Simulation summary

When NiPdGe₂ (space group Pmn2₁, orthorhombic) is calculated with DFT-LDA (remark: doubtful: it includes the strain energy of another functional's geometry), the E_form is -0.41 eV atom⁻¹.
We ran DFT-LDA on PtIrGeSi (space group Pmc2₁, orthorhombic) (remark: doubtful: it includes the strain energy of another functional's geometry) and found that its E_form is -0.56 eV atom⁻¹.
When Pb₂Sn₂SSe₂Te (space group Pmmm, orthorhombic) is calculated with DFT (PBE), the E_form is -0.43 eV atom⁻¹.
We ran rVV10 on Ge₄STe₃ (space group Pm, monoclinic) and found that its E_form is -0.17 eV atom⁻¹.